First-principles data

| Crystal | Space group | System | Theory | E_surf [J/m^2] |
|---|---|---|---|---|
| Al3RhO6 | Pc | (001) slab | r2SCAN meta-GGA | 1.76 |
| Mg4As2O | I4/mmm | (001) slab | r2SCAN+rVV10 | 0.89 |